## C1 Ge3 Nb2 Si2 (Fmm2, No. 42)
WC results
D(EF): 0.633 states/eV per atom

## O3 P1 Ti1, atomically thin sheet
DFT-r2SCAN results
D(EF): 0.239 states/eV per atom
spin polarization near EF: -99.72 %
maximum atom-resolved spin moment: 0.646 Bohr magnetons

## Mn2 Ni1 Sn1 (Ama2, No. 40)
LAK results
D(EF): 0.753 states/eV per atom
spin polarization near EF: -47.07 %
maximum atom-resolved spin moment: 3.645 Bohr magnetons

## Al2PBi (R-3m), -1.2% biaxial strain in the (0001) plane
DFT-PBEsol results
D(EF): 0.404 states/eV per atom
mean Fermi speed: 10.35 10⁵ m/s
total energy per atom referenced to zero strain: 2.166 meV atom⁻¹
average in-plane stress (σxx + σyy)/2 (tensile > 0): -1.420 GPa